DFT results

crystal & space group & functional & density [g cm⁻³] & decomposition energy ΔE_d (compound minus competing phases) [meV atom⁻¹] & energy of cohesion [eV per atom] \\
\hline
tetragonal Ag1 Ga1 Mg2 S4 & I-42m & r2SCAN+rVV10 & 3.37 & 26 & 3.89 \\